DFT results

formula; symmetry; case; method; remark; result; measured
InSe; Fm-3m; on the lattice of InTe; PET-MAD-S 1.6 (machine-learned potential); -; "elastic stiffness constant C11 16.92 GPa; elastic stiffness constant C12 26.87 GPa; elastic stiffness constant C44 16.35 GPa"; -
tetragonal Ir2Ag2AlAs; P4mm, tetragonal; -; PET-MAD-S 1.6 (machine-learned potential); -; "elastic stiffness constant C11 186.8 GPa; elastic stiffness constant C12 111.8 GPa; elastic stiffness constant C13 78.96 GPa; elastic stiffness constant C33 207.3 GPa; elastic stiffness constant C44 -11.24 GPa"; -
tetragonal Au2CuIn; P4/mmm, tetragonal; -; PET-MAD-S 1.6 (machine-learned potential); -; "elastic stiffness constant C11 132.1 GPa; elastic stiffness constant C12 78.50 GPa; elastic stiffness constant C13 99.60 GPa; elastic stiffness constant C33 127.0 GPa; elastic stiffness constant C44 29.11 GPa"; -
cubic MgLu2Ta; Fm-3m, cubic; -; GGA-PBEsol; doubtful: the cell is unstable against strain in DFT; "elastic stiffness constant C11 43.08 GPa; elastic stiffness constant C12 80.86 GPa; elastic stiffness constant C44 49.68 GPa"; -
tetragonal ordered Hf0.5Zr0.5O2; P-4m2, tetragonal; -; GGA-PBE; -; "elastic stiffness constant C11 350.6 GPa; elastic stiffness constant C12 220.6 GPa; elastic stiffness constant C13 55.07 GPa; elastic stiffness constant C33 264.1 GPa; elastic stiffness constant C44 -2.75 GPa"; -
rhombohedral NaBiSe2; R3m, rhombohedral; -; MACE-MPA-0 (machine-learned potential); -; "elastic stiffness constant C11 39.72 GPa; elastic stiffness constant C12 41.56 GPa; elastic stiffness constant C13 14.27 GPa; elastic stiffness constant C33 16.61 GPa; elastic stiffness constant C44 2.78 GPa"; -
tetragonal Au3Cl2Br; I4/mmm, tetragonal; -; GGA-PBE; doubtful: the cell is unstable against strain in DFT; "elastic stiffness constant C11 42.65 GPa; elastic stiffness constant C12 43.43 GPa; elastic stiffness constant C13 47.84 GPa; elastic stiffness constant C33 78.75 GPa; elastic stiffness constant C44 -2.79 GPa"; -
tetragonal LaNi2ZnSi; I4mm, tetragonal; -; PET-OMat-S (machine-learned potential); -; "elastic stiffness constant C11 155.9 GPa; elastic stiffness constant C12 54.03 GPa; elastic stiffness constant C13 84.53 GPa; elastic stiffness constant C33 119.6 GPa; elastic stiffness constant C44 -17.40 GPa"; -
SnZnO2; P-4m2; -; GGA-PBE; doubtful: the cell is unstable against strain in DFT; "elastic stiffness constant C11 117.2 GPa; elastic stiffness constant C12 57.46 GPa; elastic stiffness constant C13 83.21 GPa; elastic stiffness constant C33 120.2 GPa; elastic stiffness constant C44 -127.6 GPa"; -
tetragonal La2Ag2Ge3O10; I4/mmm, tetragonal; -; MACE-MPA-0+D3(BJ) (machine-learned potential); -; "elastic stiffness constant C11 252.5 GPa; elastic stiffness constant C12 101.4 GPa; elastic stiffness constant C13 94.45 GPa; elastic stiffness constant C33 170.5 GPa; elastic stiffness constant C44 -72.51 GPa"; -
tetragonal LiZn2Tl; I4/mmm, tetragonal; -; SevenNet-l3i5 (machine-learned potential); -; "elastic stiffness constant C11 49.81 GPa; elastic stiffness constant C12 37.62 GPa; elastic stiffness constant C13 35.25 GPa; elastic stiffness constant C33 50.30 GPa; elastic stiffness constant C44 0.18 GPa"; -
trigonal InBN2; P3m1, trigonal; -; DFT-LDA; doubtful: the cell is unstable against strain in DFT; "elastic stiffness constant C11 -444.5 GPa; elastic stiffness constant C12 836.6 GPa; elastic stiffness constant C13 117.5 GPa; elastic stiffness constant C33 613.6 GPa; elastic stiffness constant C44 22.84 GPa"; -
Al2NP; P-6m2; -; DFT-LDA; doubtful: the cell is unstable against strain in DFT; "elastic stiffness constant C11 170.3 GPa; elastic stiffness constant C12 227.8 GPa; elastic stiffness constant C13 33.35 GPa; elastic stiffness constant C33 53.36 GPa; elastic stiffness constant C44 12.09 GPa"; -
rhombohedral MgFeO2; R-3m, rhombohedral; -; PET-OMat-S (machine-learned potential); -; "elastic stiffness constant C11 237.6 GPa; elastic stiffness constant C12 106.5 GPa; elastic stiffness constant C13 87.90 GPa; elastic stiffness constant C33 277.5 GPa; elastic stiffness constant C44 -37.94 GPa"; -
CsCl-type IrTi; -; -; PW91; doubtful: the cell is unstable against strain in DFT; "elastic stiffness constant C11 64.86 GPa; elastic stiffness constant C12 312.9 GPa; elastic stiffness constant C44 82.40 GPa"; -
MgNi2Zn; Fm-3m; on the lattice of MgNi2Sn; PET-OMat-S (machine-learned potential); -; "elastic stiffness constant C11 53.50 GPa; elastic stiffness constant C12 57.91 GPa; elastic stiffness constant C44 47.91 GPa"; -
platinum (Pt); -; -; GFN1-xTB (tight binding); -; "elastic stiffness constant C11 196.6 GPa; elastic stiffness constant C12 193.0 GPa; elastic stiffness constant C44 -29.87 GPa"; C11 346.7 GPa (cubic, single crystal), C12 250.7 GPa (cubic, single crystal), C44 76.5 GPa (single crystal, 300 K)
hexagonal SrLa3As3S; P-6m2, hexagonal; -; MACE-MPA-0 (machine-learned potential); doubtful: the cell is unstable against strain in DFT; "elastic stiffness constant C11 68.30 GPa; elastic stiffness constant C12 75.24 GPa; elastic stiffness constant C13 19.41 GPa; elastic stiffness constant C33 98.31 GPa; elastic stiffness constant C44 20.32 GPa"; -
TaWMoN3; P-6; -; MACE-MPA-0 (machine-learned potential); -; "elastic stiffness constant C11 369.6 GPa; elastic stiffness constant C12 369.5 GPa; elastic stiffness constant C13 248.9 GPa; elastic stiffness constant C33 560.7 GPa; elastic stiffness constant C44 71.74 GPa"; -
rock-salt VH; Fm-3m; -; DFT-LDA; doubtful: the cell is unstable against strain in DFT; "elastic stiffness constant C11 211.4 GPa; elastic stiffness constant C12 234.6 GPa; elastic stiffness constant C44 -32.51 GPa"; -
LiAg2Bi; Fm-3m; -; SevenNet-l3i5 (machine-learned potential); -; "elastic stiffness constant C11 44.73 GPa; elastic stiffness constant C12 55.89 GPa; elastic stiffness constant C44 4.09 GPa"; -
ω-columbium; -; -; GFN1-xTB (tight binding); -; "elastic stiffness constant C11 88.67 GPa; elastic stiffness constant C12 96.38 GPa; elastic stiffness constant C13 49.32 GPa; elastic stiffness constant C33 256.8 GPa; elastic stiffness constant C44 -16.95 GPa"; -
hexagonal Co2Pt2GaGe; P-6m2, hexagonal; -; MACE-MPA-0 (machine-learned potential); -; "elastic stiffness constant C11 181.0 GPa; elastic stiffness constant C12 268.3 GPa; elastic stiffness constant C13 106.2 GPa; elastic stiffness constant C33 248.2 GPa; elastic stiffness constant C44 19.20 GPa"; -
LiMgP; P4/nmm; -; GGA-PBE; doubtful: the cell is unstable against strain in DFT; "elastic stiffness constant C11 91.16 GPa; elastic stiffness constant C12 -0.21 GPa; elastic stiffness constant C13 21.46 GPa; elastic stiffness constant C33 86.44 GPa; elastic stiffness constant C44 -23.84 GPa"; -
tetragonal MnFePd3Ni3; P-4m2, tetragonal; -; SevenNet-0 (machine-learned potential); -; "elastic stiffness constant C11 -210.8 GPa; elastic stiffness constant C12 510.4 GPa; elastic stiffness constant C13 103.0 GPa; elastic stiffness constant C33 139.7 GPa; elastic stiffness constant C44 54.77 GPa"; -
rhombohedral Al7CCl12; R-3, rhombohedral; -; PET-MAD-S 1.6 (machine-learned potential); -; "elastic stiffness constant C11 48.55 GPa; elastic stiffness constant C12 44.25 GPa; elastic stiffness constant C13 24.55 GPa; elastic stiffness constant C33 75.42 GPa; elastic stiffness constant C44 -1.09 GPa"; -
tetragonal Ca4PI5; I4/mmm, tetragonal; -; PET-OMAD-S+D3(BJ) (machine-learned potential); -; "elastic stiffness constant C11 75.88 GPa; elastic stiffness constant C12 8.06 GPa; elastic stiffness constant C13 3.02 GPa; elastic stiffness constant C33 34.06 GPa; elastic stiffness constant C44 -4.11 GPa"; -
rhombohedral Pd3Ag3Sn2; R-3m, rhombohedral; -; PET-OMat-S (machine-learned potential); -; "elastic stiffness constant C11 160.2 GPa; elastic stiffness constant C12 98.74 GPa; elastic stiffness constant C13 58.70 GPa; elastic stiffness constant C33 117.1 GPa; elastic stiffness constant C44 15.07 GPa"; -
rhombohedral W3Nb4; R3m, rhombohedral; -; PET-OMat-S (machine-learned potential); -; "elastic stiffness constant C11 251.9 GPa; elastic stiffness constant C12 190.1 GPa; elastic stiffness constant C13 158.4 GPa; elastic stiffness constant C33 288.8 GPa; elastic stiffness constant C44 -54.44 GPa"; -
Ni3Ag; Fm-3m; -; PET-OMat-S (machine-learned potential); -; "elastic stiffness constant C11 139.3 GPa; elastic stiffness constant C12 173.0 GPa; elastic stiffness constant C44 88.29 GPa"; -
hexagonal Sc2BiAlO6; P-6m2, hexagonal; -; SevenNet-l3i5 (machine-learned potential); -; "elastic stiffness constant C11 168.8 GPa; elastic stiffness constant C12 193.6 GPa; elastic stiffness constant C13 87.39 GPa; elastic stiffness constant C33 193.8 GPa; elastic stiffness constant C44 50.78 GPa"; -
tetragonal SrSnO2; P4mm, tetragonal; -; DFT-LDA; doubtful: the cell is unstable against strain in DFT; "elastic stiffness constant C11 103.6 GPa; elastic stiffness constant C12 125.5 GPa; elastic stiffness constant C13 54.78 GPa; elastic stiffness constant C33 51.40 GPa; elastic stiffness constant C44 34.56 GPa"; -